## substitutional chlorine impurity (Cl_O) in amorphous InGaZnO4 prepared by melt quenching at 270 K/ps, mean across sites, EF at CBM, reservoirs ½Cl2 and ½O2
r²SCAN results
remark: a learned potential made the glass; not checked against measurements; some of its traps are shallow in r2SCAN, and may ionise in a larger cell
formation energy (charge -1): 3.04 eV